r2SCAN+D3(BJ)-ATM run on trigonal Cu-Al compound Cu2Al (space group No. 164), (10-10) surface, t_film = 10.7 Å finished: WF = 4.53 eV
DFT (PBEsol) run on AgCuO2 (space group P21/c), (001) surface, 9.6 Å film finished: WF = 5.44 eV
r2SCAN meta-GGA run on tetragonal Nb-W-Mo compound Nb3W2Mo (space group No. 99), (110) surface, t_film = 4.5 Å finished: WF = 4.45 eV
r2SCAN meta-GGA run on La-Bi compound La3Bi7, (010) slab, ~13 Å thick, outermost Bi replaced by As finished: WF = 3.38 eV
DFT-LDA run on SrPdP (space group P-6m2), (11-20) surface, 6.1 Å film finished: WF = 3.63 eV
DFT (PBEsol) run on Cr (space group Im-3m), (311) surface, 8.9 Å film finished: WF = 4.12 eV [measured: Cr (Im-3m): work function = 4.4 eV (Richardson-Dushman fit, thermionic emission)]
HSE06 hybrid DFT run on tetragonal Mg-Ga-Sn compound Mg4GaSn (space group No. 123), (101) surface, t_film = 7.6 Å finished: WF = 3.89 eV
DFT-LDA run on Pt2PdB (space group Cmcm), (100) surface, 8.4 Å film finished: WF = 5.30 eV
r2SCAN meta-GGA run on cubic sodium barium ruthenium oxide (NaBa2RuO6) (space group No. 225), (110) surface, t_film = 11.6 Å finished: WF = 4.71 eV
DFT (PBEsol) run on Sc-Ga-Al compound ScGaAl, (001) slab, ~8 Å thick, indexed on the ordered crystal's axes, outermost Ga replaced by Ge finished: WF = 3.27 eV
optB88-vdW run on monoclinic ordered Hf0.5Ti0.5Te2 (space group No. 10), nanosheet, 3L finished: WF = 5.09 eV
DFT (PBEsol) run on tetragonal yttrium manganese germanide (YMn2Ge2) (space group No. 139), (100) surface, t_film = 5.8 Å finished: WF = 4.16 eV
rev-vdW-DF2 run on rhombohedral ordered Ba0.5Sr0.25Ca0.25 (space group No. 160), (11-20) surface, t_film = 8.3 Å finished: WF = 2.34 eV
DFT (PBEsol) run on tetragonal Co-Cu-Al compound CoCu2Al2 (space group No. 107), (110) surface, t_film = 6.3 Å finished: WF = 4.80 eV
WC run on CoPt2Pd (space group R-3m), (11-20) surface, 6.8 Å film finished: WF = 4.61 eV
r2SCAN meta-GGA run on tetragonal yttrium indium telluride (Y5InTe4) (space group No. 87), (100) surface, t_film = 9.6 Å finished: WF = 3.05 eV